Within WC, a (10$\bar{1}$0) slab of Ba-Ni-Ga compound BaNiGa$_{2}$ (R$\bar{3}$m, #166) (6.0 Å film) is found to have a WF of 2.73 eV.
The (110) surface of α-ZrSi (Pnma) (5.0 Å film) was studied in DFT-LDA, where its WF equals 4.35 eV.
the Ti$_{2}$Mo$_{2}$CN (010) surface (Imm2, #44) (6.3 Å film) was studied in r²SCAN, where its WF equals 3.91 eV.
Within GGA-PBEsol, a (001) slab of Ta-Mo compound Ta$_{2}$Mo (P4/nmm, #129) (9.8 Å film) is found to have a WF of 4.26 eV.
Within r²SCAN, a (110) slab of Ba-Sr-Zn compound Ba$_{2}$SrZn (P4mm, #99) (8.5 Å film) is found to have a WF of 2.39 eV.
Within GAM, a (100)-oriented film of Ca-Cu-Ga compound Ca$_{2}$Cu$_{2}$Ga (about 8 Å thick, with Ba for the outermost Ca) is found to have a WF of 2.29 eV.
Within GGA-PBEsol, a (110) slab of Cr-Ir-Ga compound CrIrGa$_{2}$ (Fm$\bar{3}$m, #225) (6.4 Å film) is found to have a WF of 4.83 eV.
the Ti$_{3}$Nb$_{3}$Ge$_{2}$Si (10$\bar{1}$0) surface (P$\bar{6}$2m, #189) (5.9 Å film) was studied in MS-B86bl, where its WF equals 3.75 eV.
Within r²SCAN, a (100) slab of Sc-Zn-Ga compound Sc$_{3}$Zn$_{7}$Ga$_{2}$ (C2/m, #12) (12.7 Å film) is found to have a WF of 3.85 eV.
A (11$\bar{2}$0) slab of NaCrSe$_{2}$ (sodium chromium selenide) (R3m, #160) (9.3 Å film) was studied in PBEsol+U, where its WF equals 4.52 eV.
The (0001) surface of Ir (P63/mmc) (6.6 Å film) was studied in HISS, where its WF equals 5.80 eV. Measurements on Ir (fcc, Fm-3m) find a work function of 5.27 eV.
Within GGA-PBEsol, a (10$\bar{1}$0)-oriented film of Y-Rh-Ga-Sn compound Y$_{3}$RhGa$_{3}$Sn$_{2}$ (about 12 Å thick (on the ordered crystal's own axes), with Si for the outermost Sn) is found to have a WF of 3.20 eV.